DFT results

Al-doped rutile TiO2 with 2 Al replacing Ti and 1 O vacancy per 8 formula units, epitaxial (101) film at a biaxial strain of 0%, most stable of the arrangements tested, Cm phase | GGA-PBEsol (remark: not checked against measurements) | E(strained) − E(stress-free): 0.0 meV per formula unit | mean in-plane stress (positive for tension): 0.0 GPa
Al interstitial in a-Y2Si2O7, +3 charge state, average over supercells | HSE06 on r2SCAN geometries (remark: not checked against measurements; a learned potential made the glass; a lower path may be missing) | ΔE‡ for 10 Å migration from the lowest-energy site: 4.52 eV
β-Si3N4(0001) surface with initial F and NH coverages of 6.0 and 6.0 nm⁻², respectively, after uptake of 4.0 HF per nm², lateral cell area of 1.50 nm² | r2SCAN+rVV10 (remark: a rebuilt layer, which a real surface needn't reach) | mean Bader charge before the modification, lifted surface N bonded to 1 H of the added atoms: -2.01 e | mean Bader charge after the modification, lifted surface N bonded to 1 H of the added atoms: -1.61 e | mean intact N–Si back-bond length prior to modification for a raised surface N atom that binds 1 added H: 1.693 Å | mean interatomic distance r(N–Si) in the modified structure for intact back bonds of outward-displaced surface N coordinated by 1 added H: 1.669 Å
interstitial H in amorphous In-Ga-Zn oxide (In:Ga:Zn = 3:2:1), mean over sites, Fermi level at the conduction band minimum, against ½H2 | r2SCAN meta-GGA (remark: a learned potential made the glass; not checked against measurements; some of its traps are shallow in r2SCAN, and may ionise in a larger cell) | charged-state formation energy (q = -1): 0.97 eV
Si–N scission of a water-solvated silicon nitride cluster (Si(NH2)3-NH2) by H3PO4 in combination with the H3O⁺ cation, with 3 extra water molecules treated explicitly, 1 mol L⁻¹ preassembled etchant, via an associative pathway | ωB97M-V/SMD//B3LYP-D4 (remark: this method missed its lab check; probably overstates the barrier, as another protonated group would leave first; ωB97M-V's Si-N barriers are far below those from measured etch rates) | gas-phase electronic contribution to ΔG‡ at 25 °C: 77.5 kJ/mol | continuum solvation contribution to the Gibbs energy of activation at 25 °C: 8.4 kJ/mol | ZPE contribution to ΔG‡ at 25 °C: -3.2 kJ/mol | thermal enthalpy term in the activation free energy at 25 °C: -0.3 kJ/mol | entropic component of the activation free energy (−TΔS, 25 °C): 0.0 kJ/mol
C14 Cu2Cd, geometry optimized at the r²SCAN level | r2SCAN+SOC + Boltzmann transport with a constant mean free path (remark: the same calculation in r2SCAN missed its lab check) | apparent carrier conc. n_Hall at 295 K (from magnitude of avg. RH): 9.78 ×10²² cm⁻³ | Hall mobility at 295 K divided by the mean free path in nm: 0.669 cm²/Vs
H adsorbed on clean Ru(0001), coverage 23.8 nm⁻², lateral cell area of 0.76 nm² | r2SCAN+rVV10 | initial-state mean Bader charge of the surface ruthenium atoms that go on to bond 3 added H: -0.06 e | final-state mean Bader charge of surface ruthenium bonded to 3 added H: 0.21 e | mean Ru–Ru back-bond length before modification, for back bonds that stay intact, surface Ru bonded to 3 of the added H: 2.656 Å | mean bond distance from surface Ru carrying 3 added H to its back-bonded Ru neighbors, intact bonds, after modification: 2.660 Å
cluster of 2 Rh atoms on the bare TiC(100) surface, most stable 3D or vertical isomer | r2SCAN+rVV10 | shortest intracluster Rh–Rh distance: 2.39 Å | minimum distance to surface C atoms: 2.09 Å | net Bader charge of the cluster: -0.07 e | Hirshfeld-partitioned net spin moment on the supported cluster: 2.7 μ_B | adhesion energy relative to the free cluster frozen in its supported geometry (positive = bound): 3.62 eV
amorphous indium gallium zinc oxide with an atomic ratio of In:Ga:Zn = 1:1:4, O atom (bonded to 1 In, 1 Ga and 1 Zn; 3.54 Å from the defect) at an O vacancy holding one H (charge -1; as H on metal; the missing O was bonded to 1 Ga and 2 Zn; nearest metals Ga at 1.9 Å, Zn at 2.0 Å, Zn at 2.5 Å, Zn at 3.5 Å and Zn at 3.6 Å) | HSE06 on r2SCAN geometries (remark: such values missed their lab check; a learned potential made the glass; metals trap two of the electrons, and in HSE06 such forms are almost never as stable as charge +1; includes a lasting rearrangement of the glass) | ¹⁷O quadrupole coupling constant (C_Q): 5.54 MHz
SiFI3* on Si-terminated TiSi2(021) (C49 phase, cell with a < c < b) | rev-vdW-DF2 (remark: this method missed its lab check on binding energies; some starts fell apart, so it may be short-lived) | Gibbs free energy change on adsorption (harmonic) at 200 °C and 10 Pa: 0.78 eV | Gibbs free energy change on adsorption (harmonic) at 300 °C and 10 Pa: 1.05 eV | Gibbs free energy change on adsorption (harmonic) at 400 °C and 10 Pa: 1.31 eV
gaseous Ni(CO)2(thf)⁻, doublet, in loosely held pieces, anion of: dicarbonyl(tetrahydrofuran)nickel | ωB97X-D3(BJ) | shortest Ni–C distance: 1.764 Å
bare Mo(110), reaction SiMe3(NMe2) → SiC4H12N* + CH3* (SiMe3(NMe2) = (dimethylamino)trimethylsilane), 1.12 nm² cell | r2SCAN+rVV10 (remark: not checked against measurements) | reaction energy with the products still adsorbed and the surface annealed, referenced to the separated reactants: -2.36 eV
the product complex of the gas-phase silylation NbF5 + SiHCl3 → Nb(SiCl3)F4 + HF, singlet | ωB97X-D3(BJ) | scissile Nb–F bond distance: 2.35 Å | MBO of the Nb–F bond that breaks in the reaction: 0.24 | scissile H–Si bond distance: 2.65 Å | MBO of the H–Si bond that breaks in the reaction: 0.00 | r(Nb–Si) for the bond made in the reaction: 2.66 Å | bond order (Mayer) of the Nb–Si bond formed on going from reactants to products: 0.88
clean surface of InGaZnO4 in the amorphous phase, O atom (in C2H5O; bonded to C, and to 2 Zn of the surface) of reacted Si(OEt)4 (split into C6H15O3Si (on O and Zn) and C2H5O (on Zn)), surface concentration Γ = 0.86 nm⁻² | r2SCAN on r2SCAN+rVV10 geometries (remark: one small patch, and a learned potential made the glass; other products may be lower) | Q_Bader of O (ground state): -1.21 e | Bader charge on core-ionised O, counting the hole's positive charge: -0.73 e | core-hole-induced increase in the adsorbate's Bader electron count (overestimates CT): 0.28
gas-phase reaction Ge(hmds)2 + HF → GeF(hmds) + SiMe3(NHSiMe3), hmds: bis(trimethylsilyl)amido | transition-state theory on ωB97M-V//PBE0-D3(BJ) (remark: not checked against measurements; the reactants first form a complex; the barrier from the reactants' complex may be much higher) | log10 of the pseudo-first-order rate constant in s⁻¹ at 100 Pa of co-reactant and 200 °C: 3.7 | log10 of the pseudo-first-order rate constant in s⁻¹ at 100 Pa of co-reactant and 300 °C: 3.5 | log10 of the pseudo-first-order rate constant in s⁻¹ at 100 Pa of co-reactant and 400 °C: 3.3
gas-phase reaction W(NtBu)2(OH)2 → W(NtBu)2(OH) + OH | ωB97M(2)//PBE0-D3(BJ) (remark: not checked against measurements) | bond dissociation enthalpy at 298 K: 472.3 kJ/mol